DFT results

[r2SCAN] La6Ir3Au2 (space group C2/m, No. 12): 11 component of the elastic stiffness tensor in Voigt notation = 87.6 GPa, 12 component of the elastic stiffness tensor in Voigt notation = 37.8 GPa, 13 component of the elastic stiffness tensor in Voigt notation = 35.5 GPa, 22 component of the elastic stiffness tensor in Voigt notation = 88.8 GPa, 23 component of the elastic stiffness tensor in Voigt notation = 36.0 GPa, 33 component of the elastic stiffness tensor in Voigt notation = 62.6 GPa
[HSE06] Cs2Ho2PaS6 (space group C2/m, No. 12) (remark: 4f levels left out): calculated band-gap energy = 1.95 eV
[HSE06] MgFeP4O12 (space group C2/c, No. 15): calculated band-gap energy = 4.49 eV
[r2SCAN] HfCo4Ga3 (space group P4/mmm, No. 123): 11 component of the elastic stiffness tensor in Voigt notation = 303 GPa, 12 component of the elastic stiffness tensor in Voigt notation = 72.3 GPa, 13 component of the elastic stiffness tensor in Voigt notation = 119 GPa, 33 component of the elastic stiffness tensor in Voigt notation = 291 GPa, 44 component of the elastic stiffness tensor in Voigt notation = 109 GPa, 66 component of the elastic stiffness tensor in Voigt notation = 66.9 GPa
[r2SCAN] CaAg2Au4Ga (space group R-3m, No. 166): enthalpy of formation = -0.29 eV atom⁻¹
[r²SCAN+rVV10] C3Se2Cl4 (space group P2_1/m, No. 11): hole effective mass along the b axis = 0.53 m_0, effective hole mass 2° away from the [101] direction = 3.9 m_0, effective hole mass 27° away from the [10−1] direction = 23 m_0
[r2SCAN] TlCuUS3 (space group Cmcm, No. 63): electron DOS effective mass = 2.3 m_0, N_c at room temperature = 8.6e+19 per cm³, energy separation to the next conduction band of the same spin = 0.26 eV, spin splitting between the conduction band edges = 1.02 eV, hole mass = 8.6 m_0, hole density-of-states effective mass = 10 m_0
[HSE06] C16H8BrClF3NO (space group P-1): calculated direct band gap = 3.14 eV, calculated fundamental gap including spin–orbit effects = 3.07 eV